| Formula | Space group | Case | Functional | Theoretical band-gap energy [eV] | experimental value |
|---|---|---|---|---|---|
| SrSnOSe2 | P212121 | - | CAM-B3LYP | 5.2 | - |
| NpS | Fm-3m | +0.8% biaxial strain in the (001) plane | HSE12s | 0.0 | - |
| Cd7S2Se2Te3 | R3m | - | r2SCAN0 | 1.8 | - |
| GaFeO3 | P6_3/mmc, hexagonal | ↑↓↑↓ spin order | HSE06 | 3.2 | GaFeO3 (Pna21): band gap 2.7 eV (approximate value, photocatalyst sample) |